Simulation summary

ωB97M-V without VV10//ωB97X-D3(BJ) run on gaseous Mg(CF3)2, name: bis(trifluoromethyl)magnesium finished: permanent electric dipole moment = 0.07 D
DFT (r2SCAN) run on interstitial O in a-InGaZnO4 cooled at a rate of 3 K ps⁻¹, average over sites, Fermi energy at the conduction band bottom, with respect to ½O2 (remark: a learned potential made the glass; not checked against measurements, and a related check on crystals missed) finished: formation energy in charge state 0 = 0.81 eV, formation energy in charge state -2 = -0.74 eV